According to PBEsol on rescaled r²SCAN geometries, the B interstitial in dititanium nitride (P42/mnm) (B2H6 and H2 partial pressures of 1 bar each, compound formation neglected) (remark: not checked against measurements; beyond the dilute limit, so only a formal value) has a log₁₀ solubility of B (B/host atomic ratio) at 100 °C of -0.8, a log₁₀ solubility of B (B/host atomic ratio) at 400 °C of 1.8 and a log₁₀ solubility of B (B/host atomic ratio) at 800 °C of 3.2.
At the rev-vdW-DF2 level, the reaction CH3OH* + Cl* → CH3O* + HCl* on Mo(110) precovered with 8.9 Cl per nm² (1.12 nm² cell) (remark: this method missed its lab check on clean surfaces' barriers; the layer rearranges into a higher form than its reference, and a lower one may exist; the saddle has no imaginary mode on a rigid slab) shows a reverse activation energy relative to the separately adsorbed products of 0.80 eV.